First-principles data

Q: What does DFT (r2SCAN) give for La$_2$CuAg$_3$Sn$_4$ (P$\bar{4}$m2, no. 115)?
A: The resistivity times mean free path along worst axis is 31.8 ×10⁻¹⁶ Ω m².

Task: estimate the DFT (r2SCAN) result for NiPS (Pmn21).
Answer: resistivity times mean free path along worst axis 19.8 ×10⁻¹⁶ Ω m² and spin polarisation of current 27 %

Task: estimate the DFT (r2SCAN) result for Ni$_5$SiP (P4/mmm, no. 123).
Answer: resistivity times mean free path along worst axis 12.4 ×10⁻¹⁶ Ω m²

Q: What does DFT (r2SCAN) give for CoPt$_9$In$_2$ (P4/mmm, no. 123)?
A: The resistivity times mean free path along worst axis is 16.2 ×10⁻¹⁶ Ω m² and the spin polarisation of current is 14 %.

Q: What does r2SCAN+rVV10 give for La6SbS5 (C2/m)?
A: The resistivity times mean free path along worst axis is 23.2 ×10⁻¹⁶ Ω m².

Task: estimate the DFT (r2SCAN) result for Sc$_2$RuIn$_2$ (I4/mmm, no. 139).
Answer: resistivity times mean free path along worst axis 23.0 ×10⁻¹⁶ Ω m²

Q: What does DFT (r2SCAN) give for ScNiBN (P4/nmm, no. 129)?
A: The resistivity times mean free path along worst axis is 12.0 ×10⁻¹⁶ Ω m².

Task: estimate the DFT (r2SCAN) result for AgAu$_3$InGa (P2$_1$/m, no. 11).
Answer: resistivity times mean free path along worst axis 15.5 ×10⁻¹⁶ Ω m²

Q: What does DFT (r2SCAN) give for LuPtP (P-6m2)?
A: The resistivity times mean free path along worst axis is 17.7 ×10⁻¹⁶ Ω m².

Task: estimate the DFT (r2SCAN) result for V2Mn4Al3 (P-3m1).
Answer: resistivity times mean free path along worst axis 84.5 ×10⁻¹⁶ Ω m²

Q: What does DFT (r2SCAN) give for SrAg$_3$F$_{12}$ (R$\bar{3}$c, no. 167)?
A: The resistivity times mean free path along worst axis is 296 ×10⁻¹⁶ Ω m² and the spin polarisation of current is -100 %.

Task: estimate the DFT (r2SCAN) result for Zr$_2$FeRh (P4/mmm, no. 123).
Answer: resistivity times mean free path along worst axis 13.6 ×10⁻¹⁶ Ω m²

Task: estimate the DFT (r2SCAN) result for Ta4GaSiC2 (P-6m2).
Answer: resistivity times mean free path along worst axis 34.7 ×10⁻¹⁶ Ω m²

Task: estimate the DFT (r2SCAN) result for LaGaAl$_2$ (Cmcm, no. 63).
Answer: resistivity times mean free path along worst axis 38.2 ×10⁻¹⁶ Ω m²

Task: estimate the DFT (r2SCAN) result for Pd$_9$Au$_2$Sb (P4/mmm, no. 123).
Answer: resistivity times mean free path along worst axis 17.0 ×10⁻¹⁶ Ω m²

Q: What does r2SCAN+U give for InPu$_2$F$_8$ (Cm, no. 8)?
A: The resistivity times mean free path along worst axis is 394 ×10⁻¹⁶ Ω m² and the spin polarisation of current is 100 %.

Q: What does DFT (r2SCAN) give for Rh$_2$Ta$_9$S$_6$ (P$\bar{6}$2m, no. 189)?
A: The resistivity times mean free path along worst axis is 86.7 ×10⁻¹⁶ Ω m².

Task: estimate the DFT (r2SCAN) result for Ti$_4$NbSiSb$_2$ (I4/mcm, no. 140).
Answer: resistivity times mean free path along worst axis 23.9 ×10⁻¹⁶ Ω m²

Q: What does DFT (r2SCAN) give for AuIn (Cmcm, no. 63)?
A: The resistivity times mean free path along worst axis is 13.4 ×10⁻¹⁶ Ω m².

Task: estimate the DFT (r2SCAN) result for MgRhP (P-62m).
Answer: resistivity times mean free path along worst axis 101 ×10⁻¹⁶ Ω m²

Task: estimate the DFT (r2SCAN) result for Ca4Sn5Ge2 (P2/m).
Answer: resistivity times mean free path along worst axis 26.9 ×10⁻¹⁶ Ω m²

Q: What does DFT (r2SCAN) give for Ba5LaO6 (C2/m)?
A: The resistivity times mean free path along worst axis is 46.3 ×10⁻¹⁶ Ω m².

Task: estimate the DFT (r2SCAN) result for Li2NiPdCd2In2 (P-4m2).
Answer: resistivity times mean free path along worst axis 11.4 ×10⁻¹⁶ Ω m²

Task: estimate the DFT (r2SCAN) result for La$_3$Mg$_2$Pt$_2$AuIn (Amm2, no. 38).
Answer: resistivity times mean free path along worst axis 37.0 ×10⁻¹⁶ Ω m²

Q: What does DFT (r2SCAN) give for LaNiGa$_{11}$ (C2/m, no. 12)?
A: The resistivity times mean free path along worst axis is 15.4 ×10⁻¹⁶ Ω m².

Q: What does DFT (r2SCAN) give for LaMgZn$_2$ (P6$_3$/mmc, no. 194)?
A: The resistivity times mean free path along worst axis is 42.6 ×10⁻¹⁶ Ω m².

Task: estimate the DFT (r2SCAN) result for Ta$_2$NiP (P2$_1$/m, no. 11).
Answer: resistivity times mean free path along worst axis 25.6 ×10⁻¹⁶ Ω m²

Q: What does r2SCAN+rVV10 give for La$_6$SiP$_2$Se$_3$ (C2/m, no. 12)?
A: The resistivity times mean free path along worst axis is 28.5 ×10⁻¹⁶ Ω m².

Q: What does DFT (r2SCAN) give for LuAuGe (P6$_3$mc, no. 186)?
A: The resistivity times mean free path along worst axis is 198 ×10⁻¹⁶ Ω m².

Q: What does DFT (r2SCAN) give for Zr2WAl3 (R-3m)?
A: The resistivity times mean free path along worst axis is 21.3 ×10⁻¹⁶ Ω m².

Task: estimate the DFT (r2SCAN) result for CeCuSb2 (P4/nmm).
Answer: resistivity times mean free path along worst axis 79.1 ×10⁻¹⁶ Ω m²

Q: What does DFT (r2SCAN) give for Ni$_3$Sn$_2$Se$_2$ (R$\bar{3}$m, no. 166)?
A: The resistivity times mean free path along worst axis is 30.0 ×10⁻¹⁶ Ω m².